{"formula": "TiClF", "sg": "P63/mmc", "case": "(11-20) surface, 6.1 Å film", "xc": "DFT-LDA", "mean distance to the nearest neighbour [Å]": 2.111, "distance between the film's outermost nuclei [Å]": 4.561, "shortest distance between two atoms [Å]": 1.997}
{"formula": "monoclinic In2S2Se(100) surface", "sg": "C2", "case": "19.8 Å thick film", "xc": "DFT (PBE)", "mean distance to the nearest neighbour [Å]": 2.579, "distance between the film's outermost nuclei [Å]": 18.31, "shortest distance between two atoms [Å]": 2.502}